First-principles data

1. Na2 O2 Pd1 in Immm: r2SCAN+rVV10 density 4.62 g/cm³, energy above competing phases -60 meV/atom, cohesive energy 3.73 eV/atom; vs measured: Na2 O2 Pd1 (orthorhombic): density 4.6 g/cm³ (X-ray density, X-ray diffraction)
2. In1 Na1 O6 Zr2 in R-3: r2SCAN+rVV10 density 4.74 g/cm³, energy above competing phases 195 meV/atom, cohesive energy 6.14 eV/atom